- Ir5ZnGa4 intermetallic [P4/mmm]: r2SCAN calculated density 15.76 g cm⁻³, energy relative to the most stable decomposition products 13 meV/atom, cohesive energy (E_coh) 5.28 eV/atom, density of states at the Fermi energy 0.15 per eV per atom
- Nd2AgSe (neodymium silver selenide) [R-3m]: r2SCAN+rVV10 calculated density 7.16 g cm⁻³, energy relative to the most stable decomposition products 99 meV/atom, density of states at the Fermi energy 0.77 per eV per atom
- Gd2MgO4 (gadolinium magnesium oxide) [Pnma]: r2SCAN calculated density 7.16 g cm⁻³, energy relative to the most stable decomposition products 223 meV/atom, cohesive energy (E_coh) 6.30 eV/atom
- Gd4O4Se3 [Amm2]: r2SCAN calculated density 7.52 g cm⁻³, energy relative to the most stable decomposition products -8 meV/atom, cohesive energy (E_coh) 6.23 eV/atom; vs experiment: Gd4O4Se3 (phase not stated): density 7.5 g/cm³ (X-ray density)
- Pr3CBr5 [P-1]: r2SCAN+rVV10 calculated density 4.99 g cm⁻³, energy relative to the most stable decomposition products -5 meV/atom
- PrTiN2 (praseodymium titanium nitride) [R-3m]: r2SCAN calculated density 7.00 g cm⁻³, energy relative to the most stable decomposition products 206 meV/atom, density of states at the Fermi energy 0.31 per eV per atom
- Ta5VC6 (tantalum vanadium carbide) [C2/m]: r2SCAN+rVV10 calculated density 13.17 g cm⁻³, energy relative to the most stable decomposition products 18 meV/atom, cohesive energy (E_coh) 8.43 eV/atom, density of states at the Fermi energy 0.30 per eV per atom
- Zn3As2 [P42/nmc]: r2SCAN+rVV10 calculated density 5.76 g cm⁻³, energy relative to the most stable decomposition products -43 meV/atom, cohesive energy (E_coh) 2.43 eV/atom; vs experiment: density 5.578 g/cm³ (D5_9, tetragonal)
- wolframite-type GaTaO4: r2SCAN calculated density 8.22 g cm⁻³, energy relative to the most stable decomposition products -15 meV/atom, cohesive energy (E_coh) 6.38 eV/atom
- Bi3Se4 [R-3m]: r2SCAN+D4 calculated density 7.62 g cm⁻³, energy relative to the most stable decomposition products 78 meV/atom, density of states at the Fermi energy 0.38 per eV per atom
- γ-Ba4Ta2O9 [P6_3/m]: r2SCAN calculated density 6.59 g cm⁻³, energy relative to the most stable decomposition products -15 meV/atom, cohesive energy (E_coh) 6.52 eV/atom
- Ba3Sn2O7 [I4/mmm]: r2SCAN calculated density 6.81 g cm⁻³, energy relative to the most stable decomposition products -1 meV/atom, cohesive energy (E_coh) 5.26 eV/atom
- Er2SnI2 (erbium tin iodide) [R-3m]: HSE06+D3 calculated density 7.22 g cm⁻³, energy relative to the most stable decomposition products 20 meV/atom
- Hf2ZnAl3 intermetallic [P6_3/mmc]: r2SCAN calculated density 8.29 g cm⁻³, energy relative to the most stable decomposition products 20 meV/atom, cohesive energy (E_coh) 4.64 eV/atom, density of states at the Fermi energy 0.45 per eV per atom
- NbP (niobium phosphide) [I4_1md]: r2SCAN calculated density 6.44 g cm⁻³, energy relative to the most stable decomposition products -166 meV/atom, cohesive energy (E_coh) 6.02 eV/atom, density of states at the Fermi energy 0.05 per eV per atom; vs experiment: density 6.5 g/cm³ (tetragonal, 298 K)
- zircon ScVO4: r2SCAN calculated density 3.78 g cm⁻³, energy relative to the most stable decomposition products -55 meV/atom, cohesive energy (E_coh) 6.48 eV/atom; vs experiment: density 3600 kg/m³
- LaRhCu intermetallic [Pnma]: revTPSS calculated density 8.88 g cm⁻³, density of states at the Fermi energy 0.41 per eV per atom
- La5Bi3 [P63/mcm]: r2SCAN calculated density 7.92 g cm⁻³, energy relative to the most stable decomposition products 18 meV/atom, cohesive energy (E_coh) 4.31 eV/atom, density of states at the Fermi energy 0.72 per eV per atom
- Ni20Zn3B6 [Fm-3m]: r2SCAN calculated density 8.50 g cm⁻³, energy relative to the most stable decomposition products -13 meV/atom, cohesive energy (E_coh) 4.89 eV/atom, density of states at the Fermi energy 0.46 per eV per atom
- Cd24Be7GaSe32 (cadmium beryllium gallium selenide) [P-43m]: r2SCAN+rVV10 calculated density 5.46 g cm⁻³, energy relative to the most stable decomposition products 49 meV/atom, cohesive energy (E_coh) 3.04 eV/atom, density of states at the Fermi energy 0.09 per eV per atom
- Rb2BaNb2O7 (rubidium barium niobium oxide) [I4/mmm]: r2SCAN calculated density 5.42 g cm⁻³, cohesive energy (E_coh) 5.86 eV/atom
- Th4SiS3 [I4/mmm]: r2SCAN+rVV10 calculated density 8.98 g cm⁻³, energy relative to the most stable decomposition products -1 meV/atom, cohesive energy (E_coh) 6.70 eV/atom, density of states at the Fermi energy 0.64 per eV per atom
- Hg24Zn7RhSe32 (mercury zinc rhodium selenide) [I-42m]: r2SCAN+rVV10 calculated density 7.54 g cm⁻³, energy relative to the most stable decomposition products 51 meV/atom, cohesive energy (E_coh) 2.24 eV/atom, density of states at the Fermi energy 0.01 per eV per atom
- LiAuI4 (lithium gold iodide) [P2_1/c]: r2SCAN+D4 calculated density 5.80 g cm⁻³, energy relative to the most stable decomposition products -10 meV/atom
- Co2ZnSi (cobalt zinc silicide) [Fm-3m]: PBEsol calculated density 8.21 g cm⁻³, energy relative to the most stable decomposition products 39 meV/atom, density of states at the Fermi energy 0.57 per eV per atom
- BeCdSn2P4 (beryllium cadmium tin phosphide) [I-4]: r2SCAN calculated density 4.44 g cm⁻³, energy relative to the most stable decomposition products 28 meV/atom, cohesive energy (E_coh) 3.33 eV/atom
- Sr6Nb2O11 (strontium niobium oxide) [P1]: r2SCAN calculated density 5.03 g cm⁻³, energy relative to the most stable decomposition products -7 meV/atom, cohesive energy (E_coh) 6.03 eV/atom
- γ-Sn3N4: r2SCAN calculated density 7.42 g cm⁻³, cohesive energy (E_coh) 4.05 eV/atom; vs experiment: density 7.42 g/cm³ (γ, spinel)
- Sr7Al16SnSi16O64 [P-3]: r2SCAN calculated density 3.08 g cm⁻³, energy relative to the most stable decomposition products 14 meV/atom, cohesive energy (E_coh) 6.38 eV/atom
- Sc6WO12 [R-3]: r2SCAN calculated density 4.98 g cm⁻³, energy relative to the most stable decomposition products -10 meV/atom, cohesive energy (E_coh) 7.05 eV/atom
- Sr4Ta2O9 (strontium tantalum oxide) [P-3c1]: r2SCAN calculated density 6.21 g cm⁻³, energy relative to the most stable decomposition products 42 meV/atom, cohesive energy (E_coh) 6.48 eV/atom
- ScTi3C4 [Pm-3m]: r2SCAN calculated density 4.60 g cm⁻³, energy relative to the most stable decomposition products 115 meV/atom, cohesive energy (E_coh) 6.84 eV/atom, density of states at the Fermi energy 0.26 per eV per atom